Simulation summary

Crystal, Symmetry, System, Functional, Remark, Result
amorphous AlOF, -, "in a rebuilt form of the surface, 1.39 nm² cell", HSE06-D3(BJ)//r2SCAN+rVV10, one site of one small amorphous model, highest occupied level of the slab (relative to vacuum) -9.07 eV; lowest unoccupied level of the slab (relative to vacuum) -3.31 eV
"(2×1) Si(100) with H on every dimer atom, one each", -, "etch step (*Si)2(*SiH)SiF + HF(g) + H2O(g) → (*Si)2SiF2 + *SiH2 + H2O(g) (HF breaking the Si-Si dimer bond, with H2O as the proton's relay), simulation cell with a 1.18 nm² cross-section parallel to the surface", transition-state theory on r2SCAN+rVV10, this method missed its lab check on barriers, "log10 of the rate constant of crossing the barrier in s⁻¹ (from the adsorbed state, 25 °C) -4.7; log10 of the rate constant of crossing the barrier in s⁻¹ (from the adsorbed state, 250 °C) 2.0; log10 of the rate constant of crossing the barrier in s⁻¹ (from the adsorbed state, 600 °C) 5.6"
C adsorbed on Al/Co-terminated CoAl(110), -, "C coverage 1.5 atoms/nm², lowest-energy site", RPBE on rescaled rev-vdW-DF2 geometries, the same calculation in rev-vdW-DF2 missed its lab check on pure metals, "adsorption energy (C taken from gaseous CH4 minus 2 H2, negative if exothermic) 1.93 eV"
amorphous Al2O3 with 7.2 OH per nm², -, "inhibitor layer of imidazole (bound by imidazole → imidazole*), 1.11 nm² cell", ωB97M-V//r2SCAN+rVV10, r2SCAN+rVV10 missed its lab check on layers' densities and losses; one more molecule would fit; one patch of a glass that a learned potential made; the slab has a lower form, reaction energy per added molecule (from 0.9 to 1.8 per nm²) -1.15 eV; reaction energy per added molecule (from 1.8 to 2.7 per nm²) -0.64 eV
5-layer stack of MoS2 in AbA BcB CbC BcB CbC stacking, -, "stacking listed bottom to top, anions in uppercase", DFT (LDA), not checked against measurements, spacing between the facing atomic planes of layers 1 and 2 (from the bottom) 2.894 Å; spacing between the facing atomic planes of layers 2 and 3 (from the bottom) 2.928 Å; spacing between the facing atomic planes of layers 3 and 4 (from the bottom) 2.929 Å; spacing between the facing atomic planes of layers 4 and 5 (from the bottom) 2.925 Å
polar orthorhombic (Pca21) Hf0.5Zr0.5O2 with Mg on 3.12% of the cation sites and compensating vacancies on 1.56% of the O sites, -, "clamped to the polar phase's (111) plane at -1% biaxial strain, in its own lowest orientation, one quasi-random Zr16Hf15MgO63 cell", r2SCAN+rVV10, not checked against measurements, energy relative to the polar Pca21 film 0.0 meV per formula unit
gaseous 1-C4F8, -, name: octafluoro-1-butene, ωB97M-V//ωB97X-D3(BJ), not checked against measurements, anion vertical detachment energy 2.15 eV
"the aqueous conversion of [Au(C2H3N3)(OH)] (linear, singlet, ligand bound by 1 ring N, protonated at ring N) to [Au(C2H2N3)(H2O)] (linear, singlet, ligand bound by 1 ring N)", -, "balanced by liquid water; ligand, in any protonation state: 1,2,4-triazole", ωB97M-V/SMD//B3LYP-D4 with no outer waters, not checked against measurements, standard Gibbs energy change at 25 °C 3.9 kJ/mol
gas-phase DEA reaction W(CF3)F5 + e⁻ → W(CF3)F4 + F⁻, -, -, r2SCAN-D4//ωB97X-D3(BJ), not checked against measurements, thermochemical threshold energy at 0 K 1.47 eV
ZnSe, F-43m, "30° Shockley partial dislocation, Burgers vector 1/6⟨112⟩, line along ⟨110⟩, glide plane (111), core structure: glide set, unreconstructed, dipole array with cores 19 Å apart", HSE06 on r2SCAN geometries, not checked against measurements, "line energy (core, elastic and stacking fault parts, mean of the Se and Zn cores) 0.300 eV/Å"
the reaction SiBr3N(CH3)2* → N(CH3)2* + SiBr3* on Si-terminated tetragonal WSi2(112), -, -, rev-vdW-DF2, this method missed its lab check; the saddle is mainly another motion than the bond's breaking; further bonds break past the saddle, activation barrier from the adsorbed reactant 0.75 eV; energy of the transition state relative to the gas-phase reactant -0.30 eV
amorphous Ga-Zn oxide (Ga:Zn = 1:5), -, "Zn atom (bonded to 4 O; 3.85 Å from the defect) at an O vacancy holding one H (charge -1; as H on metal; the missing O was bonded to 4 Zn; nearest metals Zn at 1.4 Å, Zn at 1.6 Å, Zn at 1.8 Å, Zn at 2.2 Å and Zn at 3.6 Å)", DFT-r2SCAN, "such values missed their lab check; a learned potential made the glass; metals trap two of the electrons, and in HSE06 such forms are almost never as stable as charge +1; the sign means little, as η is near 1", quadrupole coupling C_Q of ⁶⁷Zn 34.9 MHz; field-gradient asymmetry η 0.96
a shorted capacitor of polar (Pca21) Hf0.5Zr0.5O2 (001) between W(110) electrodes, -, "8 cation planes thick, ordered alloy, bcc W strained to fit the film, abrupt single-domain model, polarization counted from cubic fluorite, with 1/2 O removed and 1/2 F added for each outermost cation at its top interface, at the top electrode", PBEsol on r2SCAN+rVV10 geometries, the same calculation in r2SCAN+rVV10 missed its lab check; includes any change in the interface's bonding, change in the electron barrier on polarization switching (pointing away from the electrode minus toward it) -0.33 eV
a-Al2O3/a-InGa3Zn2O8 interface with a nearby oxygen vacancy, -, "within non-crystalline InGa3Zn2O8, 0.3 Å from interface no. 1", DFT-HSE06, one site in one model; a metastable level; the glass itself may hold the carrier; this method missed its lab check, transition level above valence band of amorphous InGa3Zn2O8 (+1/0) 2.14 eV
Si-O cleavage by aqueous HF/HCl in a SiF3-OSi(OH)3 cluster representing SiO2, -, "extra explicit H2O: 3, etchant: 1 mol/L, preassociated, mechanism: associative", ωB97M-V/C-PCM//B3LYP-D4, this method missed its lab check, "Gibbs energy barrier at 25 °C (largest rise from the reactants or any minimum reached first) 41.5 kJ/mol; log10 of the Eyring rate per bond in s⁻¹ (25 °C, 1 mol/L of preassociated etchant) 5.5"
reaction Ti(NH2)2⁺(g) → Ti(NH2)⁺(g) + NH2(g), -, -, ωB97M-V//ωB97X-D3(BJ), not checked against measurements, dissociation energy at 0 K 3.87 eV